Computed values

La2Y3Ni2 (space group No. 12) | r²SCAN | bulk modulus B_0: 41 GPa